Simulation summary

Formula  Case  Method  Remark  E$_f$ (q = 0) [eV]
interstitial H2O (molecular or as 2 OH) in a-In-Ga-Zn-O with In:Ga:Zn = 1:1:2  at a site beside a void where it rests at charge 0 as two hydroxyls, with O bonded to Ga at 1.86 Å, In at 2.21 Å, and O bonded to Zn at 1.96 Å, Zn at 2.11 Å, In at 2.22 Å, Fermi level at the conduction band minimum, against water vapour  HSE06  a learned potential made the glass; not checked against measurements, and a related check on crystals missed; without dispersion; one site in one model  -0.92